First-principles data

crystal, space group, functional, result
MgNaF3, "Pm-3m, No. 221", r2SCAN+rVV10, lowest optical phonon frequency at Γ -40 cm^-1; top of the phonon spectrum at Γ with the LO–TO correction applied 659 cm^-1
Sr2H3I, "P-3m1, No. 164", r2SCAN+rVV10, lowest optical phonon frequency at Γ 77 cm^-1; top of the phonon spectrum at Γ with the LO–TO correction applied 1043 cm^-1; mean polar phonon frequency 159 cm^-1
Pt4HgS5, "C2/c, No. 15", r2SCAN+rVV10, lowest optical phonon frequency at Γ 23 cm^-1; top of the phonon spectrum at Γ with the LO–TO correction applied 462 cm^-1
HfRaSeS2, "I4/mcm, No. 140", r2SCAN+rVV10, lowest optical phonon frequency at Γ 47 cm^-1; top of the phonon spectrum at Γ with the LO–TO correction applied 407 cm^-1; mean polar phonon frequency 79 cm^-1